Formula  Space group  Method  V/N [Å³ per atom]
Co4Pd3Ni  Amm2  EAM (force field)  12.7
Ba$_3$MnIrO$_6$  R$\bar{3}$c, No. 167  PBE+U  15.9